Calculated properties

compound, system, theory, remark, quadrupole coupling C_Q of ¹⁷O [MHz]
amorphous InGaZnO4 of low density (4.75 g/cm³), "O atom (bonded to 2 In and 2 Zn; 2.98 Å from the defect) at interstitial H (charge +1; as a hydroxyl; nearest metals In at 2.6 Å, In at 2.6 Å, Zn at 2.8 Å, In at 2.8 Å and Zn at 3.0 Å)", HSE06 on r²SCAN geometries, such values missed their lab check; a learned potential made the glass, -1.83